{"formula": "tetragonal ordered Hf0.5Ti1.5Zn", "sg": "P4mm", "case": "lattice fixed to that of HfTi3Cu2", "xc": "r²SCAN+SOC", "density of states within about 0.2 eV of the Fermi energy [states/eV per atom]": 0.850}
{"formula": "hexagonal AlGaInN3", "sg": "P63mc", "xc": "r2SCAN", "lowest zone-center optical phonon frequency (negative if imaginary) [cm-1]": 56.77, "mean phonon thermal conductivity κ_ph at a temperature of 300 K [W/(m K)]": 72.50, "κ_L perpendicular to c at 300 K [W/(m K)]": 86.31, "orientation-averaged phonon thermal conductivity at 300 K for isotopically pure material [W/(m K)]": 74.45}
{"formula": "CaZnC2N4", "sg": "R-3m", "case": "1 + 1 superlattice", "xc": "r2SCAN", "mean atomic volume [Å³ per atom]": 12.5}
{"formula": "MoRu2Si", "sg": "P4/mmm", "xc": "PET-MAD-S 1.6 (machine-learned potential)", "ΔH_f [eV atom⁻¹]": -0.34}
{"formula": "monoclinic AuKRbAs", "sg": "P21/m", "case": "-2.25% equibiaxial strain in (010)", "xc": "optB88-vdW", "E(ε) − E(0) [meV atom⁻¹]": 4.787, "average in-plane normal stress (+ tensile, − compressive) [GPa]": -1.113}
{"formula": "tetragonal Pt2ZrMgSr", "sg": "I-4m2", "xc": "BEEF-vdW", "ΔH_f [eV atom⁻¹]": -0.79}
{"formula": "Ra2ZnTeO6", "sg": "Fm-3m", "xc": "HISS", "mean atomic volume [Å³ per atom]": 13.9}
{"formula": "cubic PtPdCr6N2", "sg": "Fm-3m", "case": "[001], [110] shear strain component = +2.25%", "xc": "PBEsol", "remark": "doubtful: two programs disagree under PBEsol", "density of states within about 0.2 eV of the Fermi energy [states/eV per atom]": 1.036, "maximum site-projected spin moment [Bohr magnetons]": 1.274, "E(ε) − E(0) [meV atom⁻¹]": -15.78}